| Formula | Space group | Functional | Remark | E_f [eV/atom] |
|---|---|---|---|---|
| tetragonal MnC4N6 | #136 | PET-OMat-S+D3(BJ) (machine-learned potential) | not the ground state | 0.2 |
| tetragonal In2B3N3P2 | #119 | PET-OMat-S (machine-learned potential) | - | 0.0 |